Calculated properties

Crystal & Space group & System & Theory & Density of states within about 0.2 eV of the Fermi level [states/eV per atom] & Mean Fermi velocity [10⁵ m/s] & Spin polarisation near the Fermi level [%] & Largest spin moment on one atom [μB] \\
\hline
AlRhCo & F$\bar{4}$3m & constrained to the CoCuAl lattice & DFT-LDA & 0.790 & 3.298 & -55.94 & 1.479 \\